{"formula": "amorphous InGaZnO4 (cooled at 3 K/ps)", "case": "O atom (bonded to 2 In and 1 Ga at 1.88 to 2.35 Å), defect-free, quenched sample 3", "xc": "LAK on r2SCAN geometries", "remark": "such values missed their lab check; a learned potential made the glass; the sign means little, as η is near 1", "quadrupole coupling C_Q of ¹⁷O [MHz]": 4.20}
{"formula": "Ga2O3 with an amorphous structure", "case": "O atom (bonded to 3 Ga; 3.78 Å from the defect) at interstitial H (charge -1; as H on metal; nearest metals Ga at 1.6 Å, Ga at 2.8 Å, Ga at 2.9 Å, Ga at 3.0 Å and Ga at 3.2 Å)", "xc": "r²SCAN", "remark": "such values missed their lab check; a learned potential made the glass; usually not the lowest form at this charge", "quadrupole coupling C_Q of ¹⁷O [MHz]": 7.25, "field-gradient asymmetry η": 0.26}
{"formula": "amorphous 5:1:6 indium-gallium-zinc oxide", "case": "O atom (neighbours Ga at 1.86 Å (which has 4 O), In at 2.12 Å (5 O), In at 2.28 Å (6 O), In at 2.47 Å (5 O); 2.33 Å from the defect) at interstitial H (charge -1; as H on metal; nearest metals In at 1.9 Å, Zn at 1.9 Å, Zn at 2.4 Å, In at 2.5 Å and Ga at 3.2 Å)", "xc": "r²SCAN", "remark": "such values missed their lab check; a learned potential made the glass; usually not the lowest form at this charge", "quadrupole coupling C_Q of ¹⁷O [MHz]": 4.62, "field-gradient asymmetry η": 0.32}
{"formula": "amorphous In-Ga-Zn oxide (In:Ga:Zn = 4:2:3)", "case": "O atom (bonded to 1 In, 1 Ga and 2 Zn at 1.84 to 2.21 Å), defect-free, quenched sample 1", "xc": "LAK on r2SCAN geometries", "remark": "such values missed their lab check; a learned potential made the glass", "quadrupole coupling C_Q of ¹⁷O [MHz]": -1.93}
{"formula": "amorphous 2:1:1 indium-gallium-zinc oxide", "case": "O atom (bonded to 3 In and 1 Zn; 3.76 Å from the defect) at interstitial H (charge +1; as a hydroxyl; nearest metals Ga at 2.5 Å, In at 2.6 Å, In at 2.6 Å, Zn at 2.8 Å and In at 2.9 Å)", "xc": "HSE06 on r2SCAN geometries", "remark": "such values missed their lab check; a learned potential made the glass; the sign means little, as η is near 1", "quadrupole coupling C_Q of ¹⁷O [MHz]": -1.60}
{"formula": "amorphous In-Ga oxide (In:Ga = 1:1)", "case": "O atom (neighbours Ga at 1.99 Å (which has 4 O), In at 2.06 Å (5 O), In at 2.18 Å (6 O), In at 2.22 Å (7 O); 2.48 Å from the defect) at interstitial H (charge -1; as H on metal; nearest metals Ga at 1.7 Å, In at 2.0 Å, In at 2.7 Å, Ga at 3.0 Å and In at 3.6 Å)", "xc": "r²SCAN", "remark": "such values missed their lab check; a learned potential made the glass; usually not the lowest form at this charge", "quadrupole coupling C_Q of ¹⁷O [MHz]": -2.40, "field-gradient asymmetry η": 0.78}
{"formula": "Ga-Zn-O in the amorphous phase (Ga:Zn at. ratio 1:5)", "case": "O atom (of a hydroxyl; neighbours Zn at 1.94 Å (which has 4 O), Zn at 2.05 Å (4 O), Zn at 2.07 Å (4 O); H at 1.003 Å; 1.0 Å from the defect) at interstitial H (charge +1; as a hydroxyl; nearest metals Zn at 2.4 Å, Zn at 2.4 Å, Zn at 2.6 Å, Zn at 2.8 Å and Zn at 2.8 Å)", "xc": "HSE06 on r2SCAN geometries", "remark": "such values missed their lab check; a learned potential made the glass; includes a lasting rearrangement of the glass", "quadrupole coupling C_Q of ¹⁷O [MHz]": -4.38, "field-gradient asymmetry η": 0.58}
{"formula": "amorphous In-Ga-Zn oxide (In:Ga:Zn = 1:1:2)", "case": "O atom (bonded to 2 In and 2 Zn; 3.78 Å from the defect) at interstitial H (charge -1; as a hydroxyl; nearest metals Zn at 2.5 Å, Zn at 2.6 Å, Ga at 2.9 Å, In at 3.4 Å and Ga at 3.5 Å)", "xc": "HSE06 on r2SCAN geometries", "remark": "such values missed their lab check; a learned potential made the glass; metals trap two of the electrons, and in HSE06 such forms are almost never as stable as charge +1", "quadrupole coupling C_Q of ¹⁷O [MHz]": -1.75}
{"formula": "amorphous 3:1:2 indium-gallium-zinc oxide", "case": "O atom (bonded to 1 In, 1 Ga and 2 Zn; 3.15 Å from the defect) at an O vacancy holding one H (charge -1; as H on metal; the missing O was bonded to 1 In, 1 Ga and 2 Zn; nearest metals Zn at 1.9 Å, Ga at 1.9 Å, Zn at 2.4 Å, In at 3.2 Å and Ga at 3.4 Å)", "xc": "r²SCAN", "remark": "such values missed their lab check; a learned potential made the glass; it may ionize in a larger cell; metals trap two of the electrons, and in HSE06 such forms are almost never as stable as charge +1", "quadrupole coupling C_Q of ¹⁷O [MHz]": -2.51, "field-gradient asymmetry η": 0.60}
{"formula": "amorphous 2:1:2 indium-gallium-zinc oxide", "case": "O atom (bonded to 1 In, 1 Ga and 2 Zn at 1.87 to 2.15 Å), quenched structure 4, no defects", "xc": "HSE06 on r2SCAN geometries", "remark": "such values missed their lab check; a learned potential made the glass", "quadrupole coupling C_Q of ¹⁷O [MHz]": -1.65}
{"formula": "Ga-Zn-O in the amorphous phase (Ga:Zn at. ratio 5:1)", "case": "O atom (bonded to 3 Ga at 1.82 to 1.98 Å), quenched structure 1, no defects", "xc": "r²SCAN", "remark": "such values missed their lab check; a learned potential made the glass", "quadrupole coupling C_Q of ¹⁷O [MHz]": 4.85, "field-gradient asymmetry η": 0.25}
{"formula": "In-Ga-O in the amorphous phase (In:Ga at. ratio 1:5)", "case": "O atom (bonded to 2 In and 2 Ga at 1.87 to 2.25 Å), quenched structure 2, no defects", "xc": "LAK on r2SCAN geometries", "remark": "such values missed their lab check; a learned potential made the glass", "quadrupole coupling C_Q of ¹⁷O [MHz]": -3.22}